A Cu substitutional on Ni (CuNi) in tetragonal Ni2NbSi2 (space group I4/mmm) (site fraction 1/10) was studied in LDA, where its DOS near EF (about ±0.4 eV) equals 0.500 states/eV per atom.
Within HSE12s, an Au substitutional on Pd (AuPd) (site 2 of 2) in orthorhombic In6Pd6Ca (space group Immm) (dopant: Au, 16.7%) is found to have a DOS near EF (about ±0.4 eV) of 0.401 states/eV per atom.
Within optPBE-vdW, monoclinic Zn2Ag4YSr9 (space group Cm) (dopant pair: middle) is found to have a DOS near EF (about ±0.4 eV) of 0.901 states/eV per atom.
Within LDA, a Zn substitutional on Al (ZnAl) in tetragonal AlTiN2 (space group I-42d) (site fraction 1/8) is found to have a DOS near EF (about ±0.4 eV) of 0.490 states/eV per atom.
Within r²SCAN-L, rhombohedral Pt3Y8PSe4 (space group R-3m) is found to have a DOS near EF (about ±0.4 eV) of 0.652 states/eV per atom.
Within HISS, a Mn substitutional on Ni (MnNi) in tetragonal NiHf4Si (space group I422) (site fraction 1/4) (remark: doubtful: the average over energy may be far from the value at the Fermi level itself, and can even change the other way) is found to have a DOS near EF (about ±0.4 eV) of 0.643 states/eV per atom.
tetragonal MgSr2Ba (space group P4mm) was studied in HSE06, where its DOS near EF (about ±0.4 eV) equals 0.995 states/eV per atom.
monoclinic SnAu2Sr2 (space group C2/m) was studied in r²SCAN+rVV10, where its DOS near EF (about ±0.4 eV) equals 0.295 states/eV per atom.
Fe3Ga2 (space group R-3m) was studied in r2SCAN (remark: doubtful: the run may have ended in a false, metastable or unconverged electronic or spin state), where its DOS near EF (about ±0.4 eV) equals 0.530 states/eV per atom, its spin polarization near EF equals -46.17 % and its highest spin moment of any atom equals 2.709 μB.
A neutral As vacancy in Mg4As3 (space group I-43d) (56-atom cell) was studied in r2SCAN, where its DOS near EF (about ±0.4 eV) equals 0.381 states/eV per atom.
Within r2SCAN, a Re substitutional on Mo (ReMo) in cubic MoWTaTi (space group F-43m) (site fraction 1/8) is found to have a DOS near EF (about ±0.4 eV) of 1.106 states/eV per atom.
cubic CuCr4Te8 (space group F-43m) was studied in vdW-DF-C09, where its DOS near EF (about ±0.4 eV) equals 0.458 states/eV per atom, its spin polarization near EF equals 37.52 % and its highest spin moment of any atom equals 2.881 μB.
A neutral vanadium-on-Mo antisite defect (site 2 of 3) in trigonal VMo3Se3Te5 (space group P3m1) (36 atoms per supercell) was studied in HSE06, where its DOS near EF (about ±0.4 eV) equals 0.201 states/eV per atom, its spin polarization near EF equals -8.41 %, its total magnetization of the cell equals 3.625 μB and its highest spin moment of any atom equals 1.639 μB.
Within AM05, the neutral C interstitial (C(i)) in hexagonal SnNiMg14 (space group P-6m2) (32 atoms per supercell) (remark: doubtful: the cells may differ in a second way, such as a distortion that only some of them made, so their differences needn't come from the stated change) is found to have a DOS near EF (about ±0.4 eV) of 0.382 states/eV per atom.
YbNi2Ge2 (space group I4/mmm) was studied in PBEsol (remark: doubtful: the average over energy may be far from the value at the Fermi level itself, and can even change the other way), where its DOS near EF (about ±0.4 eV) equals 2.656 states/eV per atom.
Within r2SCAN, a neutral N interstitial in MgPd3Au12 (space group P4/mmm) (32-atom cell) is found to have a DOS near EF (about ±0.4 eV) of 0.302 states/eV per atom.
A neutral Ir vacancy (site 1 of 3) in La4Ir3Cu (space group Pmm2) (32-atom cell) was studied in HSE06, where its DOS near EF (about ±0.4 eV) equals 0.524 states/eV per atom.
Within HSE06, cubic CoUBa2O6 (space group Fm-3m) (remark: doubtful) is found to have a DOS near EF (about ±0.4 eV) of 0.351 states/eV per atom and a spin polarization near EF of -100 %.
Within rMS-RPBEl, cubic NiTi2 (space group Fd-3m) is found to have a DOS near EF (about ±0.4 eV) of 1.275 states/eV per atom.
Al substituting for Ga in MnRuCoGa (space group F-43m) (1 in 8) was studied in r2SCAN, where its DOS near EF (about ±0.4 eV) equals 0.814 states/eV per atom, its spin polarization near EF equals 58.14 %, its total magnetization of the cell equals 25.98 μB and its highest spin moment of any atom equals 3.216 μB.
A neutral Ni-on-Pt antisite defect (NiPt) in tetragonal Al4Ni3Pt (space group I4/mmm) (32 atoms per supercell) was studied in HSE06, where its DOS near EF (about ±0.4 eV) equals 0.298 states/eV per atom.
A Zr substitutional on Y (ZrY) (next to 3 As and 3 Te) in trigonal Y3AsTe2 (space group P-3m1) (site fraction 1/12) was studied in LDA, where its DOS near EF (about ±0.4 eV) equals 0.544 states/eV per atom.
Sb substituting for Te (4-fold site) in Sc4GeTe4 (space group C2/m) (1 in 24) was studied in PBEsol, where its DOS near EF (about ±0.4 eV) equals 0.230 states/eV per atom.
Within SOGGA, a Zr substitutional on Yb (ZrYb) in trigonal TlPdYb (space group P31m) (site fraction 1/9) (remark: doubtful) is found to have a DOS near EF (about ±0.4 eV) of 0.486 states/eV per atom.
A Lu substitutional on Sc (LuSc) in monoclinic Cu2ScO4 (space group C2/c) (site fraction 1/4) was studied in PBEsol (remark: doubtful: it relaxed to a cell whose proportions differ from the given one's by over 8%), where its DOS near EF (about ±0.4 eV) equals 0.408 states/eV per atom, its spin polarization near EF equals 27.84 %, its total magnetization of the cell equals 3.299 μB and its highest spin moment of any atom equals 0.246 μB.
An Ag substitutional on Pd (AgPd) in tetragonal Zn2CuPd (space group P4/mmm) (site fraction 1/8) was studied in HSE06, where its DOS near EF (about ±0.4 eV) equals 0.260 states/eV per atom.
Ag substituting for Cd in Cd2SnSiAs4 (space group I-42m) (1 in 8) was studied in HSE12s, where its DOS near EF (about ±0.4 eV) equals 0.163 states/eV per atom.
Within LDA, a Pb substitutional on Ge (PbGe) in Cu2Sb-type AlMnGe (space group P4/nmm) (site fraction 1/8) is found to have a DOS near EF (about ±0.4 eV) of 0.469 states/eV per atom, a spin polarization near EF of 6.04 %, a total magnetization of the cell of 18.21 μB and a highest spin moment of any atom of 2.571 μB.
An In substitutional on Al (InAl) (next to 6 Al, 6 Ni and 2 Pt) in orthorhombic Al3Ni2Pt (space group Pmmm) (site fraction 1/12) was studied in rev-vdW-DF2, where its DOS near EF (about ±0.4 eV) equals 0.413 states/eV per atom.
Within TM, monoclinic Nb2TeSe5 (space group Pm) is found to have a DOS near EF (about ±0.4 eV) of 0.370 states/eV per atom.
Within HSE06, a Cd substitutional on W (CdW) in delta-WN (site fraction 1/18) is found to have a DOS near EF (about ±0.4 eV) of 0.290 states/eV per atom.
A neutral Co-on-Ni antisite (next to 4 Cu and 8 Ni) in CoNiCu (space group P4mm) (54-atom cell) was studied in r2SCAN, where its DOS near EF (about ±0.4 eV) equals 0.832 states/eV per atom, its spin polarization near EF equals -64.14 % and its highest spin moment of any atom equals 2.047 μB.